Simulation summary

r²SCAN run on RbTi5Se8 in C2/m, Ti_i× defect, periodic cell with 28 atoms finished: mean density of states in a window of roughly ±0.4 eV centred on EF = 0.682 states/eV per atom
r²SCAN run on Pd2Ge in P31m, Ni_Ge defect (site 1 of 2), sublattice concentration 1/9 finished: length of lattice vector a = 6.825 Å, lattice parameter c = 3.326 Å, average bond length at the dopant site (9 nearest neighbors) = 2.582 Å, ΔV_atom/V_atom = -0.808 %
vdW-DF2 run on La3Au8Al3 in P-1, Au_Al× defect (8-fold site), periodic cell with 28 atoms finished: mean density of states in a window of roughly ±0.4 eV centred on EF = 0.538 states/eV per atom
r²SCAN run on TlCr5S8 in C2/m (remark: not the ground state) finished: maximum spin magnetic moment on a single atom = 2.907 Bohr magnetons
HSE run on La2PtAl3 in R-3m, Pb_Al defect, sublattice concentration 1/12 finished: mean density of states in a window of roughly ±0.4 eV centred on EF = 0.474 states/eV per atom
GGA-PBEsol run on Sc2Pd4ZnIn in R-3m (remark: without LO-TO splitting) finished: highest Γ-point phonon frequency = 226 1/cm
r²SCAN run on Ga3Al2N2As3 in Cm, As_i× defect, periodic cell with 40 atoms finished: maximum host-atom displacement = 1.092 Å
HSE run on InGeI3 in Cmcm, (110) slab, 16.5 Å thick film finished: average nearest-neighbor distance = 2.925 Å, distance between the top and bottom atomic planes of the slab = 15.81 Å, shortest interatomic contact = 2.725 Å
DFT-LDA run on ZrIr in Cmcm, (001) surface, 6.5 Å film finished: mean density of states in a window of roughly ±0.2 eV centred on EF = 0.692 states/eV per atom
r²SCAN run on Rh5NiAl4 in P4/mmm, Vac_Al× defect (8-fold site), vs. pure elements, 40 atoms/cell finished: E_f = 3.1 eV
r2SCAN+D3(BJ) run on Ta2ZnBrCl5 in Cm finished: formation energy referenced to the C2/m phases of Ta2ZnBr6 and Ta2ZnCl6 = 6.046 meV/atom
r²SCAN run on Ni3C in R-3c, Re substituting for Ni, 1 in 24 finished: mean density of states in a window of roughly ±0.4 eV centred on EF = 0.575 states/eV per atom
HSEsol run on Ti4MnRh3 in P4/mmm, Ir_Rh defect (next to 1 Mn, 5 Rh and 8 Ti), sublattice concentration 1/12 (remark: doubtful: the cell isn't fully relaxed) finished: mean density of states in a window of roughly ±0.4 eV centred on EF = 0.368 states/eV per atom
rev-vdW-DF2 run on Ba2NiGe in R3m, (11-20) slab, 8.5 Å thick film (remark: doubtful: it includes the strain energy of another functional's geometry) finished: E_surf = 0.6 J m⁻²
r2SCAN+rVV10 run on NbW4S8Se2 in Cm finished: mean density of states in a window of roughly ±0.4 eV centred on EF = 0.237 states/eV per atom
mBEEF run on La2Ti2O7, (110)-oriented film, about 12 Å thick, orientation given in the ordered crystal's axes, with sulfur in place of the outermost oxygen finished: E_vac − E_CBM = 3.5 eV